DFT results

LAK on r2SCAN geometries gives boron-doped R3m InGaZnO₄ with a dopant concentration of 3.1×10²¹ cm⁻³ (25% of the gallium sites) (crystal with Ga and Zn in separate layers, periodic array of neutral dopants, at the undoped r2SCAN lattice, site symmetry 3m, no spin-orbit coupling) (remark: not checked against measurements) an EC(doped) − EC(undoped) with the host cores aligned of -0.114 eV, a spectral weight PKm(k) of the conduction band edge state of 81 % and a projection of the CBM state onto B of 2.6 %. HSE06 on r2SCAN geometries gives Al-substituted 3C-SiC (F-43m) at a doping level of 1.8×10²¹ atoms/cm³ (3.7% of C lattice positions) (periodically repeated neutral dopants, lattice constants fixed at the undoped r2SCAN values, no SOC) (remark: not checked against measurements) an EC(doped) − EC(undoped) with the host cores aligned of 0.049 eV, a spectral weight PKm(k) of the conduction band edge state of 93 %, a projection of the CBM state onto Al of 4.4 % and an exchange splitting of the conduction band minimum (minority minus majority spin) of 0.025 eV. HSE06 on r2SCAN geometries predicts that P63mc 4H-SiC with 2.78% Sb occupancy of the C sublattice (1.3×10²¹ cm⁻³) (neutral dopants periodically arranged on hexagonal sites (4 Si neighbors, symmetry 3m), undoped lattice constants from r2SCAN, SOC omitted) (remark: not checked against measurements; another form is close in energy, and other methods may prefer it) has an EC(doped) − EC(undoped) with the host cores aligned of -0.216 eV, a spectral weight PKm(k) of the conduction band edge state of 93 % and a projection of the CBM state onto Sb of 5.5 %. DFT-r2SCAN gives 3C-SiC (F-43m) with Ga on 3.7% of the C sites (1.8×10²¹ cm⁻³) (periodic array of neutral dopants, at the undoped r2SCAN lattice, no spin-orbit coupling) (remark: not checked against measurements) an EC(doped) − EC(undoped) with the host cores aligned of 0.047 eV, a spectral weight PKm(k) of the conduction band edge state of 95 %, a projection of the CBM state onto Ga of 4.2 % and an exchange splitting of the conduction band minimum (minority minus majority spin) of 0.015 eV.